PBE0@PBE run on HfO2 (P42/nmc, No. 137), neutral hafnium vacancy, 24-atom cell (remark: doubtful) finished: net magnetic moment of the simulation cell (spin only) = 4 μ_B